Simulation summary

1. C on Ga's site with added H near the interface of Al2O3 on cation-terminated In0.5Ga0.5As(001), depth 2.9 Å in In0.5Ga0.5As from interface 1, upper cation-terminated In0.5Ga0.5As(001)/Al2O3 interface: TASK (remark: one site in one model; shallow levels aren't counted; includes a wider rearrangement of the stack; the defect moves or rebonds away from this site) stable charge across the gap of In0.5Ga0.5As 0.00 e